Within hybrid DFT (HSE06), C10H14O4Pt (P-1) is found to have a calculated band gap of 3.55 eV.
WPd8 (I4/mmm) (+2.4% shear strain between [100] and [001]) was studied in DFT (r2SCAN), where its calculated band gap equals 0.00 eV.
NaGaCl3Br (Cm) was studied in GW (G₀W₀@HSE06), where its calculated band gap equals 7.29 eV.
TaMoSi2C4 (P3m1) (pressure: 6 GPa) was studied in vdW-DF3-opt1, where its calculated band gap equals 0.00 eV.